First-principles data

a-InGaZnO4 (cooling rate 270 K/ps), O atom (bonded to 1 In, 2 Ga and 1 Zn at 1.85 to 2.34 Å), quenched, defect-free, sample ID 5 by LAK on r²SCAN geometries (remark: such values missed their lab check; a learned potential made the glass) -> NQCC C_Q for ¹⁷O 3.48 MHz